| compound | symmetry | system | method | remark | result |
|---|---|---|---|---|---|
| alpha-quartz silicon dioxide | P3$_{2}$21 | nitrogen–fluorine complex ($\mathrm{N_{O}}$–$\mathrm{F_{i}}$), q = 0, point group C1 | PBEsol at r2SCAN's lattice | - | length of the defect's N-F bond 1.429 Å |
| pristine AlN(10$\bar{1}$0) | - | N atom (bonded to 3 F, and to Al of the surface) of intact adsorbed NF3, adsorbate coverage of 1.08 per nm² | r2SCAN+rVV10 | at best metastable, as a reacted form is lower | N–F bond length 1.36 Å; N(adsorbate)-Al(surface) bond distance 2.27 Å; height along the surface normal, measured from the adsorbate-free slab's topmost heavy atom 2.0 Å |